First-principles data

A (130)-oriented surface of CaIrO3 [Cmcm, #63] was studied in r2SCAN meta-GGA, where its surface energy equals 1.37 J/m^2.

A (131)-oriented surface of Mn3Co2RhAs3 [Amm2, #38] was studied in r2SCAN meta-GGA, where its surface energy equals 1.03 J/m^2.

Within r2SCAN+D4, the (101) surface of TaNbS4 [Pm] (remark: may be polar) is found to have a surface energy of 0.72 J/m^2.

Within r2SCAN meta-GGA, the (102) surface of Ta4MoFe [P4/mmm] is found to have a surface energy of 2.96 J/m^2.

The (100) surface of Cu7HgIn8Te16 [I-4] was studied in r2SCAN meta-GGA, where its surface energy equals 0.29 J/m^2.

A (221)-oriented surface of PdCu2Se [Cmcm, #63] was studied in RPBE (remark: perhaps lowered by a distortion), where its surface energy equals 0.17 J/m^2.

A (114)-oriented surface of Ca4Hg3Sb [I4/mmm, #139] was studied in r2SCAN meta-GGA, where its surface energy equals 0.64 J/m^2.

Within r2SCAN+rVV10, a (101)-oriented surface of Sc3Se2S2 [C2/m, #12] is found to have a surface energy of 0.74 J/m^2.

A (100)-oriented surface of K2TeBr2Cl4 [I4/m, #87] was studied in r2SCAN+rVV10, where its surface energy equals 0.18 J/m^2.

A (021)-oriented surface of LaPd3Pt2 [Cmmm, #65] was studied in r2SCAN meta-GGA, where its surface energy equals 1.58 J/m^2.

Within r2SCAN meta-GGA, a (10-12)-oriented surface of Ba3FeN3 [P6_3/m, #176] is found to have a surface energy of 0.59 J/m^2.

Within r2SCAN meta-GGA, a (110)-oriented surface of Ti2Rh6B [Fm-3m, #225] is found to have a surface energy of 2.61 J/m^2.

Within r2SCAN meta-GGA, the (11-20) surface of Th5NiBi3 [P63/mcm] (no spin) is found to have a surface energy of 0.86 J/m^2.

A (111)-oriented surface of K2Ti2O5 [C2/m, #12] was studied in r2SCAN meta-GGA, where its surface energy equals 0.55 J/m^2.

Within r2SCAN meta-GGA, a (10-17)-oriented surface of Pb2TeSe [R-3m, #166] is found to have a surface energy of 0.29 J/m^2.

Within r2SCAN meta-GGA, a (10-1)-oriented surface of KHg [P-1, #2] is found to have a surface energy of 0.23 J/m^2.

Within r2SCAN meta-GGA, a (130)-oriented surface of HfWO4 [Cmmm, #65] is found to have a surface energy of 1.42 J/m^2.

Within r2SCAN+rVV10, the (201) surface of In3Te2Se2 [C2/m] is found to have a surface energy of 0.36 J/m^2.

Within r2SCAN meta-GGA, the (101) surface of SrMg8Zn4 [I4/mmm] is found to have a surface energy of 0.81 J/m^2.

A (331)-oriented surface of Ni7Pd [Fm-3m, #225] was studied in r2SCAN meta-GGA, where its surface energy equals 2.21 J/m^2.

Within r2SCAN meta-GGA, a (201)-oriented surface of Ti2Si [I4/mcm, #140] is found to have a surface energy of 2.49 J/m^2.

Within r2SCAN meta-GGA, the (112) surface of MnBe2Si [I-4m2] is found to have a surface energy of 1.99 J/m^2.

Within r2SCAN meta-GGA, a (010)-oriented surface of Ag3Sn4Se8 [C2/m, #12] is found to have a surface energy of 0.29 J/m^2.

Within r2SCAN meta-GGA, the (100) surface of Y2Sc3Rh2 [C2/m] is found to have a surface energy of 1.08 J/m^2.

Within r2SCAN meta-GGA, a (121)-oriented surface of La3Pt4Zn4 [Immm, #71] is found to have a surface energy of 1.02 J/m^2.

Within r2SCAN+rVV10, a (001)-oriented surface of CuNb2Te4 [Pm, #6] is found to have a surface energy of 0.47 J/m^2.

Within r2SCAN meta-GGA, a (301)-oriented surface of HoAu2Zn9 [I4_1/amd, #141] is found to have a surface energy of 1.25 J/m^2.

Within r2SCAN meta-GGA, a (011)-oriented surface of Ca2AgAu2 [Immm, #71] is found to have a surface energy of 0.77 J/m^2.

A (001)-oriented surface of NdCuS2 [P2_1/c, #14] was studied in r2SCAN+rVV10, where its surface energy equals 0.88 J/m^2.

Within r2SCAN meta-GGA, the (201) surface of NaCuTe2 [P4/nmm] is found to have a surface energy of 0.26 J/m^2.

Within r2SCAN+rVV10, a (102)-oriented surface of defect chalcopyrite CdIn2Te4 is found to have a surface energy of 0.49 J/m^2.

Within r2SCAN meta-GGA, a (041)-oriented surface of Cu2MgIn2S5 [C222, #21] (remark: may be polar) is found to have a surface energy of 0.65 J/m^2.